First-principles data

At the r2SCAN level, Al₂Cd₂InScO₈ in Pm shows a theoretical electronic band gap of 2.0 eV.